Relaxed structures from a DFT study of interstitial F at the Σ3 (111)[1-10] symmetric tilt grain boundary in CsCl-type IrAl

They can include metastable forms and reference structures, such as a clean host or a free molecule. Learned potentials proposed many of the starting structures, and made any amorphous part.

A periodic cell (64 Al, 1 F and 64 Ir atoms), relaxed in r2SCAN with the first 20 atoms held:
129
Lattice="8.4672 0 0 4.2336 7.3328 0 0 0 28.9184" pbc="T T T"
Al 3.175 0.611 0
Al 7.409 0.611 0
Al 5.292 4.277 0
Al 9.526 4.277 0
Ir 3.175 3.055 1.289
Ir 7.409 3.055 1.289
Ir 5.292 6.722 1.289
Ir 9.526 6.722 1.289
Al 1.058 1.833 1.959
Al 5.292 1.833 1.959
Al 3.175 5.5 1.959
Al 7.409 5.5 1.959
Al 1.058 1.833 26.959
Al 5.292 1.833 26.959
Al 3.175 5.5 26.959
Al 7.409 5.5 26.959
Ir 3.175 3.055 27.63
Ir 7.409 3.055 27.63
Ir 5.292 6.722 27.63
Ir 9.526 6.722 27.63
Ir 3.173 0.622 2.95
Ir 7.407 0.622 2.948
Ir 5.29 4.288 2.947
Ir 9.524 4.288 2.948
Al 3.173 3.071 3.768
Al 7.406 3.071 3.766
Al 5.29 6.739 3.766
Al 9.524 6.74 3.767
Ir 5.288 1.855 4.634
Ir 9.524 1.855 4.631
Ir 7.406 5.523 4.625
Ir 11.639 5.521 4.629
Al 3.172 0.64 5.467
Al 7.405 0.64 5.456
Al 5.289 4.304 5.456
Al 9.522 4.304 5.457
Ir 3.173 3.09 6.34
Ir 7.404 3.088 6.33
Ir 5.286 6.756 6.335
Ir 9.524 6.757 6.337
Al 5.284 1.872 7.2
Al 9.524 1.873 7.186
Al 7.406 5.541 7.158
Al 11.637 5.537 7.175
Ir 3.169 0.656 8.043
Ir 7.404 0.665 8.027
Ir 5.294 4.321 8.026
Ir 9.514 4.319 8.028
Al 3.172 3.103 8.914
Al 7.4 3.096 8.92
Al 5.282 6.779 8.912
Al 9.524 6.781 8.917
Ir 9.528 1.886 9.736
Ir 7.403 5.563 9.686
Ir 11.637 5.559 9.699
Ir 5.275 1.885 9.756
Al 7.398 0.68 10.599
Al 5.274 4.327 10.606
Al 9.521 4.331 10.61
Al 3.171 0.691 10.747
Ir 3.17 3.107 11.411
Ir 7.391 3.115 11.421
Ir 5.284 6.804 11.421
Ir 9.525 6.798 11.43
Al 7.416 5.644 12.14
Al 9.504 1.873 12.371
Al 3.186 5.518 12.384
Al 5.18 1.861 12.53
Ir 7.375 0.634 13.085
Ir 9.546 4.269 13.097
Ir 5.33 4.359 13.088
F 3.755 1.686 14.02
Al 3.228 3.447 14.39
Ir 7.463 5.364 14.45
Al 7.388 2.818 14.482
Al 9.849 6.546 14.476
Al 5.112 6.694 14.483
Ir 7.394 0.55 15.829
Ir 5.314 4.238 15.785
Ir 9.571 4.233 15.8
Ir 3.079 0.39 15.852
Al 1.082 1.776 16.422
Al 5.271 1.778 16.496
Al 3.206 5.429 16.52
Al 7.427 5.425 16.81
Ir 3.189 2.965 17.421
Ir 7.427 2.992 17.49
Ir 5.279 6.658 17.524
Ir 9.564 6.669 17.51
Al 3.188 0.56 18.292
Al 7.425 0.561 18.312
Al 5.282 4.206 18.286
Al 9.558 4.209 18.292
Ir 1.076 1.784 19.166
Ir 5.299 1.783 19.171
Ir 3.189 5.441 19.18
Ir 7.419 5.447 19.249
Al 3.186 3.006 19.973
Al 7.421 3 20.003
Al 5.296 6.68 20.016
Al 9.542 6.677 20.009
Ir 3.185 0.571 20.888
Ir 7.417 0.572 20.887
Ir 5.302 4.232 20.887
Ir 9.54 4.235 20.886
Al 1.07 1.799 21.724
Al 5.298 1.8 21.729
Al 3.184 5.459 21.733
Al 7.418 5.463 21.768
Ir 3.183 3.023 22.574
Ir 7.418 3.023 22.582
Ir 5.297 6.693 22.584
Ir 9.535 6.693 22.583
Al 3.181 0.589 23.46
Al 7.415 0.586 23.463
Al 5.296 4.25 23.459
Al 9.534 4.251 23.459
Ir 1.063 1.813 24.284
Ir 5.297 1.813 24.285
Ir 3.18 5.479 24.286
Ir 7.413 5.48 24.293
Al 3.179 3.04 25.149
Al 7.412 3.039 25.152
Al 5.295 6.707 25.154
Al 9.53 6.707 25.153
Ir 3.177 0.602 25.969
Ir 7.41 0.601 25.97
Ir 5.293 4.267 25.969
Ir 9.527 4.267 25.969

A periodic cell (64 Al and 64 Ir atoms), relaxed in r2SCAN with the first 20 atoms held:
128
Lattice="8.4672 0 0 4.2336 7.3328 0 0 0 28.9184" pbc="T T T"
Al 3.175 0.611 0
Al 7.409 0.611 0
Al 5.292 4.277 0
Al 9.526 4.277 0
Ir 3.175 3.055 1.289
Ir 7.409 3.055 1.289
Ir 5.292 6.722 1.289
Ir 9.526 6.722 1.289
Al 1.058 1.833 1.959
Al 5.292 1.833 1.959
Al 3.175 5.5 1.959
Al 7.409 5.5 1.959
Al 1.058 1.833 26.959
Al 5.292 1.833 26.959
Al 3.175 5.5 26.959
Al 7.409 5.5 26.959
Ir 3.175 3.055 27.63
Ir 7.409 3.055 27.63
Ir 5.292 6.722 27.63
Ir 9.526 6.722 27.63
Ir 3.175 0.607 2.961
Ir 7.408 0.606 2.958
Ir 5.291 4.272 2.958
Ir 9.525 4.272 2.958
Al 3.176 3.048 3.779
Al 7.409 3.047 3.774
Al 5.292 6.716 3.775
Al 9.526 6.716 3.775
Ir 1.06 1.823 4.647
Ir 5.291 1.823 4.647
Ir 3.175 5.49 4.644
Ir 7.409 5.492 4.638
Al 3.176 0.602 5.485
Al 7.41 0.6 5.47
Al 5.291 4.264 5.473
Al 9.528 4.264 5.473
Ir 7.41 3.039 6.348
Ir 3.176 3.043 6.364
Ir 5.289 6.708 6.355
Ir 9.53 6.708 6.355
Al 1.066 1.816 7.213
Al 5.286 1.816 7.214
Al 3.176 5.479 7.204
Al 7.409 5.487 7.172
Ir 3.176 0.593 8.069
Ir 7.41 0.598 8.052
Ir 5.297 4.255 8.052
Ir 9.523 4.255 8.053
Al 7.41 3.024 8.931
Al 5.289 6.707 8.942
Al 9.531 6.707 8.942
Al 3.176 3.026 8.968
Ir 3.177 5.467 9.744
Ir 7.409 5.485 9.696
Ir 1.074 1.805 9.78
Ir 5.279 1.805 9.779
Al 7.41 0.578 10.62
Al 5.271 4.239 10.645
Al 9.549 4.239 10.644
Al 3.176 0.593 10.799
Ir 7.409 3.015 11.425
Ir 3.176 2.994 11.524
Ir 5.286 6.699 11.466
Ir 9.533 6.697 11.463
Al 7.41 5.468 12.119
Al 1.089 1.793 12.458
Al 5.264 1.794 12.457
Al 3.175 5.433 12.513
Ir 7.407 0.574 13.098
Ir 5.319 4.211 13.14
Ir 9.499 4.209 13.138
Al 7.417 2.905 14.426
Ir 7.414 5.522 14.43
Al 3.179 3.109 14.53
Al 5.167 6.818 14.48
Al 9.664 6.813 14.487
Ir 3.179 0.641 15.689
Ir 7.415 0.667 15.82
Ir 5.304 4.361 15.785
Ir 9.525 4.363 15.785
Al 1.097 1.882 16.376
Al 5.263 1.881 16.376
Al 11.648 5.531 16.428
Al 7.415 5.542 16.782
Ir 3.18 3.096 17.4
Ir 7.413 3.088 17.473
Ir 5.279 6.763 17.483
Ir 9.549 6.764 17.482
Al 3.18 0.668 18.202
Al 7.414 0.653 18.294
Al 5.283 4.301 18.273
Al 9.544 4.302 18.273
Ir 5.285 1.866 19.135
Ir 9.542 1.866 19.135
Ir 7.413 5.537 19.223
Ir 11.647 5.521 19.155
Al 3.18 3.08 19.955
Al 7.413 3.076 19.978
Al 5.29 6.757 19.986
Al 9.536 6.757 19.986
Ir 3.179 0.637 20.857
Ir 7.413 0.638 20.864
Ir 5.296 4.3 20.867
Ir 9.53 4.3 20.866
Al 5.291 1.857 21.702
Al 9.534 1.857 21.702
Al 7.412 5.522 21.747
Al 11.646 5.518 21.71
Ir 3.178 3.074 22.557
Ir 7.412 3.07 22.565
Ir 5.293 6.742 22.566
Ir 9.531 6.742 22.565
Al 3.178 0.63 23.439
Al 7.411 0.627 23.448
Al 5.293 4.291 23.445
Al 9.53 4.291 23.445
Ir 5.293 1.845 24.27
Ir 9.528 1.845 24.271
Ir 7.41 5.512 24.28
Ir 11.644 5.512 24.273
Al 3.177 3.064 25.141
Al 7.41 3.064 25.144
Al 5.293 6.732 25.145
Al 9.528 6.732 25.145
Ir 3.176 0.618 25.958
Ir 7.409 0.618 25.961
Ir 5.292 4.283 25.961
Ir 9.526 4.283 25.96

A slab (64 Al, 1 F and 64 Ir atoms), relaxed in r2SCAN with the first 20 atoms held:
129
Lattice="8.4672 0 0 4.2336 7.3328 0 0 0 40.12" pbc="T T F"
Al 5.289 1.839 17.598
Al 9.523 1.839 17.598
Al 7.406 5.506 17.598
Al 11.639 5.506 17.598
Ir 3.172 3.061 18.259
Ir 7.406 3.061 18.259
Ir 5.289 6.728 18.259
Ir 9.523 6.728 18.259
Al 3.172 0.617 19.563
Al 7.406 0.617 19.563
Al 5.289 4.283 19.563
Al 9.523 4.283 19.563
Ir 3.172 3.061 20.841
Ir 7.406 3.061 20.841
Ir 5.289 6.728 20.841
Ir 9.523 6.728 20.841
Al 5.289 1.839 21.519
Al 9.523 1.839 21.519
Al 7.406 5.506 21.519
Al 11.639 5.506 21.519
Ir 7.406 0.647 6.525
Ir 5.315 4.269 6.526
Ir 9.497 4.269 6.526
Al 11.64 5.505 7.024
Al 1.083 1.823 7.105
Al 5.262 1.823 7.105
Al 7.406 5.538 7.103
Ir 3.172 3.036 8.037
Ir 5.31 6.74 8.039
Ir 9.502 6.74 8.039
Ir 7.406 3.062 8.083
Al 3.172 0.616 8.681
Al 7.406 0.617 8.902
Al 5.289 4.283 8.903
Al 9.523 4.283 8.903
Ir 1.066 1.833 9.766
Ir 5.279 1.833 9.766
Ir 7.406 5.518 9.765
Ir 11.64 5.505 9.799
Al 3.172 3.054 10.56
Al 7.406 3.061 10.573
Al 5.295 6.73 10.56
Al 9.517 6.73 10.56
Ir 3.172 0.617 11.464
Ir 7.406 0.622 11.488
Ir 5.295 4.28 11.488
Ir 9.517 4.28 11.488
Al 5.285 1.837 12.32
Al 9.526 1.837 12.32
Al 7.406 5.509 12.32
Al 11.64 5.505 12.33
Ir 3.172 3.062 13.176
Ir 7.406 3.061 13.187
Ir 5.288 6.726 13.176
Ir 9.524 6.726 13.176
Al 3.172 0.617 14.047
Al 7.406 0.618 14.063
Al 5.29 4.282 14.063
Al 9.522 4.282 14.063
Ir 5.288 1.838 14.893
Ir 9.524 1.838 14.893
Ir 7.406 5.508 14.893
Ir 11.639 5.506 14.895
Al 3.172 3.06 15.762
Al 7.406 3.061 15.764
Al 5.29 6.728 15.762
Al 9.522 6.728 15.762
Ir 3.172 0.618 16.582
Ir 7.406 0.618 16.585
Ir 5.289 4.284 16.585
Ir 9.523 4.284 16.585
Ir 3.172 0.617 22.523
Ir 7.405 0.617 22.523
Ir 5.288 4.284 22.521
Ir 9.522 4.284 22.523
Al 3.172 3.061 23.338
Al 7.404 3.061 23.338
Al 5.288 6.726 23.338
Al 9.522 6.727 23.341
Ir 5.288 1.838 24.216
Ir 9.521 1.839 24.211
Ir 7.405 5.505 24.216
Ir 11.638 5.505 24.216
Al 3.172 0.615 25.049
Al 7.403 0.615 25.049
Al 5.287 4.282 25.047
Al 9.521 4.285 25.049
Ir 3.172 3.061 25.925
Ir 7.402 3.061 25.925
Ir 5.287 6.725 25.925
Ir 9.521 6.727 25.933
Al 5.287 1.834 26.795
Al 9.52 1.838 26.767
Al 7.407 5.506 26.795
Al 11.634 5.506 26.795
Ir 3.17 0.615 27.636
Ir 7.404 0.615 27.636
Ir 5.286 4.282 27.637
Ir 9.52 4.281 27.636
Al 3.172 3.061 28.508
Al 7.401 3.061 28.507
Al 5.286 6.723 28.508
Al 9.52 6.726 28.539
Ir 9.52 1.837 29.316
Ir 5.286 1.829 29.355
Ir 7.41 5.508 29.355
Ir 11.629 5.508 29.355
Al 5.286 4.282 30.242
Al 3.18 0.609 30.273
Al 7.392 0.609 30.274
Al 9.52 4.295 30.275
Ir 3.191 3.072 31.016
Ir 7.381 3.073 31.015
Ir 5.286 6.7 31.016
Ir 9.519 6.726 31.08
Al 9.518 1.837 31.837
Al 5.286 1.817 32.177
Al 7.422 5.514 32.175
Al 11.618 5.514 32.174
Ir 5.286 4.283 32.736
Ir 3.165 0.619 32.764
Ir 7.405 0.618 32.763
Ir 9.519 4.277 32.765
Al 3.217 3.084 33.706
Al 7.359 3.08 33.702
Al 5.284 6.679 33.701
Al 9.521 6.726 33.804
Ir 9.525 1.842 34.185
F 9.516 6.728 35.462

A slab (64 Al and 64 Ir atoms), relaxed in r2SCAN with the first 20 atoms held:
128
Lattice="8.4672 0 0 4.2336 7.3328 0 0 0 40.12" pbc="T T F"
Al 5.289 1.839 17.598
Al 9.523 1.839 17.598
Al 7.406 5.506 17.598
Al 11.639 5.506 17.598
Ir 3.172 3.061 18.259
Ir 7.406 3.061 18.259
Ir 5.289 6.728 18.259
Ir 9.523 6.728 18.259
Al 3.172 0.617 19.563
Al 7.406 0.617 19.563
Al 5.289 4.283 19.563
Al 9.523 4.283 19.563
Ir 3.172 3.061 20.841
Ir 7.406 3.061 20.841
Ir 5.289 6.728 20.841
Ir 9.523 6.728 20.841
Al 5.289 1.839 21.519
Al 9.523 1.839 21.519
Al 7.406 5.506 21.519
Al 11.639 5.506 21.519
Ir 7.406 0.647 6.525
Ir 5.315 4.269 6.526
Ir 9.497 4.269 6.526
Al 11.64 5.505 7.024
Al 1.082 1.823 7.105
Al 5.262 1.823 7.105
Al 7.406 5.538 7.103
Ir 3.172 3.036 8.038
Ir 5.31 6.739 8.039
Ir 9.502 6.739 8.039
Ir 7.406 3.061 8.084
Al 3.172 0.616 8.681
Al 7.406 0.616 8.903
Al 5.289 4.282 8.903
Al 9.523 4.282 8.903
Ir 1.066 1.832 9.767
Ir 5.279 1.832 9.767
Ir 7.406 5.518 9.766
Ir 11.64 5.505 9.8
Al 3.172 3.054 10.56
Al 7.406 3.061 10.573
Al 5.295 6.73 10.561
Al 9.517 6.73 10.56
Ir 3.172 0.617 11.465
Ir 7.406 0.622 11.489
Ir 5.295 4.279 11.488
Ir 9.517 4.279 11.488
Al 5.285 1.836 12.32
Al 9.526 1.836 12.32
Al 7.406 5.509 12.32
Al 11.64 5.505 12.33
Ir 3.172 3.062 13.176
Ir 7.406 3.061 13.187
Ir 5.288 6.726 13.176
Ir 9.524 6.726 13.176
Al 3.172 0.616 14.047
Al 7.406 0.618 14.064
Al 5.29 4.282 14.064
Al 9.522 4.282 14.064
Ir 5.288 1.838 14.894
Ir 9.524 1.838 14.894
Ir 7.406 5.507 14.893
Ir 11.64 5.505 14.896
Al 3.172 3.06 15.762
Al 7.406 3.061 15.764
Al 5.29 6.728 15.762
Al 9.522 6.728 15.762
Ir 3.172 0.618 16.582
Ir 7.406 0.617 16.585
Ir 5.289 4.284 16.585
Ir 9.523 4.284 16.585
Ir 3.172 0.617 22.523
Ir 7.406 0.617 22.523
Ir 5.289 4.283 22.522
Ir 9.523 4.283 22.523
Al 3.173 3.06 23.338
Al 7.405 3.06 23.338
Al 5.289 6.725 23.338
Al 9.523 6.726 23.339
Ir 5.289 1.837 24.216
Ir 9.523 1.838 24.212
Ir 7.406 5.504 24.216
Ir 11.639 5.504 24.216
Al 3.173 0.614 25.049
Al 7.405 0.614 25.049
Al 5.289 4.281 25.047
Al 9.523 4.282 25.048
Ir 3.174 3.059 25.927
Ir 7.404 3.059 25.927
Ir 5.289 6.723 25.927
Ir 9.523 6.725 25.929
Al 5.289 1.834 26.792
Al 9.523 1.836 26.769
Al 7.407 5.503 26.793
Al 11.638 5.503 26.793
Ir 3.171 0.614 27.636
Ir 7.408 0.614 27.636
Ir 5.289 4.279 27.639
Ir 9.523 4.277 27.636
Al 3.175 3.059 28.512
Al 7.403 3.059 28.512
Al 5.289 6.72 28.511
Al 9.523 6.723 28.516
Ir 9.523 1.834 29.322
Ir 5.289 1.829 29.353
Ir 7.411 5.503 29.352
Ir 11.635 5.503 29.352
Al 5.289 4.278 30.249
Al 3.181 0.607 30.277
Al 7.397 0.607 30.277
Al 9.523 4.289 30.277
Ir 3.184 3.063 31.029
Ir 7.394 3.063 31.029
Ir 5.289 6.709 31.029
Ir 9.523 6.723 31.042
Al 9.523 1.833 31.865
Al 5.289 1.831 32.162
Al 7.411 5.504 32.159
Al 11.635 5.503 32.159
Ir 5.289 4.28 32.747
Ir 3.194 0.601 32.785
Ir 7.384 0.601 32.785
Ir 9.523 4.303 32.786
Al 9.523 6.724 33.614
Al 3.207 3.073 33.703
Al 7.372 3.072 33.703
Al 5.289 6.69 33.699
Ir 9.524 1.841 34.21

A slab (64 Al, 1 F and 64 Ir atoms), relaxed in r2SCAN with the first 20 atoms held:
129
Lattice="8.4672 0 0 4.2336 7.3328 0 0 0 40.12" pbc="T T F"
Al 5.289 1.839 17.598
Al 9.523 1.839 17.598
Al 7.406 5.506 17.598
Al 11.639 5.506 17.598
Ir 3.172 3.061 18.259
Ir 7.406 3.061 18.259
Ir 5.289 6.728 18.259
Ir 9.523 6.728 18.259
Al 3.172 0.617 19.563
Al 7.406 0.617 19.563
Al 5.289 4.283 19.563
Al 9.523 4.283 19.563
Ir 3.172 3.061 20.841
Ir 7.406 3.061 20.841
Ir 5.289 6.728 20.841
Ir 9.523 6.728 20.841
Al 5.289 1.839 21.519
Al 9.523 1.839 21.519
Al 7.406 5.506 21.519
Al 11.639 5.506 21.519
Ir 3.172 0.614 6.493
Ir 7.406 0.614 6.494
Ir 5.289 4.28 6.493
Ir 9.523 4.28 6.493
Al 5.289 1.834 7.069
Al 9.522 1.835 7.069
Al 7.406 5.501 7.069
Al 11.639 5.501 7.069
Ir 3.172 3.057 8.054
Ir 7.406 3.057 8.054
Ir 5.289 6.723 8.054
Ir 9.522 6.723 8.054
Al 3.172 0.612 8.881
Al 7.406 0.612 8.881
Al 5.289 4.278 8.881
Al 9.522 4.278 8.881
Ir 5.289 1.835 9.761
Ir 9.522 1.835 9.761
Ir 7.406 5.501 9.761
Ir 11.639 5.501 9.761
Al 3.172 3.057 10.567
Al 7.406 3.057 10.567
Al 5.289 6.723 10.567
Al 9.523 6.723 10.567
Ir 3.172 0.613 11.479
Ir 7.406 0.613 11.479
Ir 5.289 4.28 11.479
Ir 9.523 4.28 11.479
Al 5.289 1.835 12.321
Al 9.523 1.835 12.321
Al 7.406 5.502 12.321
Al 11.639 5.502 12.321
Ir 3.172 3.058 13.176
Ir 7.406 3.058 13.176
Ir 5.289 6.725 13.176
Ir 9.523 6.725 13.176
Al 3.172 0.615 14.061
Al 7.406 0.615 14.061
Al 5.289 4.281 14.061
Al 9.523 4.281 14.061
Ir 5.289 1.837 14.89
Ir 9.523 1.837 14.89
Ir 7.406 5.504 14.89
Ir 11.639 5.504 14.89
Al 3.172 3.06 15.764
Al 7.406 3.06 15.764
Al 5.289 6.726 15.764
Al 9.523 6.726 15.764
Ir 3.172 0.617 16.581
Ir 7.406 0.617 16.581
Ir 5.289 4.283 16.582
Ir 9.523 4.283 16.581
Ir 3.172 0.616 22.522
Ir 7.406 0.617 22.522
Ir 5.289 4.282 22.522
Ir 9.522 4.282 22.522
Al 3.172 3.059 23.338
Al 7.405 3.059 23.341
Al 5.289 6.725 23.338
Al 9.522 6.725 23.338
Ir 5.289 1.837 24.214
Ir 9.522 1.837 24.214
Ir 7.405 5.503 24.214
Ir 11.639 5.503 24.214
Al 3.172 0.613 25.048
Al 7.405 0.614 25.048
Al 5.289 4.279 25.048
Al 9.521 4.279 25.048
Ir 3.171 3.056 25.924
Ir 7.405 3.056 25.928
Ir 5.288 6.723 25.924
Ir 9.522 6.723 25.924
Al 5.289 1.834 26.794
Al 9.52 1.834 26.794
Al 7.405 5.498 26.794
Al 11.638 5.5 26.793
Ir 3.171 0.61 27.632
Ir 7.405 0.612 27.631
Ir 5.289 4.276 27.631
Ir 9.52 4.276 27.631
Al 3.171 3.055 28.506
Al 7.405 3.054 28.536
Al 5.287 6.72 28.506
Al 9.522 6.72 28.506
Ir 11.638 5.498 29.35
Ir 5.289 1.831 29.351
Ir 9.521 1.831 29.351
Ir 7.405 5.497 29.351
Al 3.171 0.609 30.261
Al 7.404 0.611 30.25
Al 5.289 4.275 30.25
Al 9.52 4.275 30.25
Ir 3.171 3.042 31.007
Ir 5.297 6.725 31.008
Ir 9.512 6.725 31.008
Ir 7.404 3.054 31.054
Al 11.638 5.499 32.14
Al 5.294 1.836 32.172
Al 9.515 1.836 32.172
Al 7.404 5.49 32.172
Ir 7.405 0.602 32.715
Ir 5.279 4.282 32.715
Ir 9.53 4.282 32.715
Ir 3.171 0.61 32.752
Al 3.171 3.057 33.611
Al 5.282 6.716 33.612
Al 9.527 6.716 33.611
Al 7.404 3.045 33.823
F 7.407 3.061 35.482
